DFT results

Crystal, Symmetry, Functional, Mean atomic volume [Å3/atom]
rhombohedral Ti5W3C8, R-3m, r2SCAN, 10.1
La2NiTiO6, P-1, r2SCAN+U, 12.2